Simulation summary

Within r2SCAN+rVV10, monoclinic (P21/c) ZrO2 with Ge on 6.25% of the cation sites (clamped to the polar phase's (001) plane at +3% biaxial strain, in its own lowest orientation, one quasi-random Zr30Ge2O64 cell) is found to have a density of 5.700 g/cm³ and an effective polar phonon frequency of 340 cm-1.
Within r2SCAN+rVV10, a Ge DB backed by three Ge atoms near the Ge(001)/GeO2 interface (1.5 Å into the Ge from interface 2, total charge 0, reaction: Ge• + HF → Ge-F + H) (remark: one path at one site in one model; the released atom ends up bonded, not free; more than one step, with one saddle converged; not checked against measurements) is found to have an energy of the transition state relative to the neutral dangling bond alone and HF in the gas of 0.90 eV.
a freestanding (101)-oriented HfO2 thin film 8 cation layers thick, cut from the ferroelectric orthorhombic Pca2_1 phase (polar axis: c, biaxial strain: -3%, adsorbates per 34 Å² cell: 1 OH⁻ (positive face) + 1 H⁺ (negative face)) was studied in PBEsol on r2SCAN+rVV10 geometries (remark: not checked against measurements; rough, as the bare film leaves this phase), where its energy change from the bare film (per pair of charges put on the faces, taking up H2O, negative if favorable) equals -2.835 eV.
Within B2GP-PLYP-D3(BJ)//ωB97X-D3(BJ), bond scission in a free SnH2(PH3) molecule to form SnH2 and PH3 (remark: not checked against measurements) is found to have a bond dissociation energy at 0 K of 0.68 eV.
a bilayer of α-In2Se3 (fourfold side down) on α-In2Se3 (fourfold side up) in AcBbA BaAcB stacking (stacking listed bottom to top, anions in uppercase) was studied in LDA (remark: not checked against measurements), where its valence band maximum relative to the vacuum above equals -6.479 eV and its conduction band minimum relative to the vacuum above equals -5.993 eV.
electron-impact ion-pair formation from gas-phase PdF4 giving PdF3⁺ and F⁻ was studied in r2SCAN-D4//ωB97X-D3(BJ) (remark: not checked against measurements; a ground state's spin is unsure), where its thermochemical threshold energy at 0 K equals 11.23 eV.
Within harmonic transition-state theory on RPBE//rev-vdW-DF2, the elementary step CH2CN* + * → CHCN* + H* on NiSi2(111) with Si termination is found to have a log10 of the forward rate constant in s⁻¹ (200 °C) of 0.0, a log10 of the forward rate constant in s⁻¹ (300 °C) of 2.2, a log10 of the forward rate constant in s⁻¹ (400 °C) of 3.8 and a log10 of the backward rate constant in s⁻¹ (300 °C, per site at unit coverages) of 4.8.
An O atom (bonded to 1 In and 2 Ga at 1.88 to 2.06 Å) in amorphous In-Ga oxide (In:Ga = 1:2) (defect-free, quenched sample 1) was studied in r2SCAN (remark: such values missed their lab check; a learned potential made the glass), where its quadrupole coupling C_Q of ¹⁷O equals 4.15 MHz and its field-gradient asymmetry η equals 0.72.
Within PBEsol (partly with r2SCAN force constants) + T-matrix, a substitutional cobalt impurity at the carbon site in 4H-carborundum (P63mc) (4H structure, cobalt shifted off the quasicubic carbon site to an interstitial-like position next to the vacancy, charge state -1) (remark: not checked against measurements; the defect's scattering is probably a little low; a weak resonance can come from the cell's size; from a small supercell, whose images affect the defect strongly) is found to have a resonant phonon-scattering frequency of 4.6 THz.
one Ni atom on free-standing monolayer 1H-WS2 with two neighbouring S vacancies in the upper face was studied in r2SCAN+rVV10 (remark: not checked against measurements), where its barrier to pass through the sheet from where it lands (from above) equals 3.70 eV and its barrier to pass through the sheet from where it lands (from below) equals 2.54 eV.
Within HSE06 on r2SCAN geometries, a Ga atom (bonded to 4 O; to 5 O without the defect; 3.74 Å from the defect) at an O vacancy holding one H (charge -1; as H on metal; the missing O was bonded to 2 In, 1 Ga and 1 Zn; nearest metals Zn at 1.6 Å, In at 2.0 Å, In at 2.7 Å, Ga at 3.3 Å and Zn at 3.4 Å) in low-density non-crystalline InGaZnO4 (mass density 5.53 g/cm³) (remark: such values missed their lab check; a learned potential made the glass; metals trap two of the electrons, and in HSE06 such forms are almost never as stable as charge +1; includes a lasting rearrangement of the glass) is found to have a quadrupole coupling C_Q of ⁷¹Ga of 33.3 MHz.
The reaction O-H* + MoOCl4 → O-MoOCl3* + HCl on hydroxylated monoclinic ZrO2(-111) facet bearing 4.5 bridging OH groups per square nanometer (10 Pa gas pressure, 1.33 nm² cell) was studied in transition-state theory on optB88-vdW//r2SCAN+rVV10 (remark: r2SCAN+rVV10 missed its lab check on sticking probabilities; a lower path may exist; includes a rearrangement of the surface; the adsorbed product is no minimum), where its log10 of the net rate per site in s⁻¹, ignoring competing reactions (150 °C) equals 4.2, its log10 of the net rate per site in s⁻¹, ignoring competing reactions (250 °C) equals 4.2, its log10 of the net rate per site in s⁻¹, ignoring competing reactions (350 °C) equals 4.1 and its log10 of the net rate per site in s⁻¹, ignoring competing reactions (450 °C) equals 4.1.
anatase TiO2 with 4 F for O and 1 Ti vacancy in 8 formula units (lowest arrangement found, stress-free, space group P2, the ideal anatase cell's axes a ≤ b) was studied in LDA (remark: not checked against measurements), where its lattice constant a equals 3.775 Å, its lattice constant b equals 3.775 Å, its lattice constant c equals 9.259 Å, its volume per formula unit equals 32.98 Å³ and its largest deviation of a cell angle from 90° equals 0.6 degrees.
A substitutional fluorine impurity at the oxygen site in ferroelectric lithium metaniobate (R3c) was studied in r2SCAN with HSE06 band edges + a polaron self-interaction correction (remark: the host's gap is unsure; this method missed its lab check), where its transition level above valence band (+1/0) equals 4.33 eV and its transition level below conduction band (+1/0) equals 0.70 eV.
Within B2GP-PLYP-D3(BJ)//ωB97X-D3(BJ), the gas-phase ion-pair formation e⁻ + CH3C≡CH → C2H⁻ + CH3⁺ + e⁻ (parent molecule: propyne) (remark: not checked against measurements) is found to have a thermochemical threshold energy at 0 K of 12.22 eV.
Within optB88-vdW//rev-vdW-DF2, the reaction SiH2Cl2* → SiH2Cl* + Cl* on Si-terminated C54-TiSi2(111) precovered with 10.3 Cl per nm² (1.36 nm² cell) (remark: the same calculation in rev-vdW-DF2 missed its lab check on clean surfaces' barriers; the layer has a lower arrangement that the search missed; the surface itself rearranges; counts from the reactant's rearranged layer; may include a further rebuilding of the surface; only an estimate, as no saddle converged) is found to have an energy of the transition state relative to the gas-phase reactant of 2.98 eV.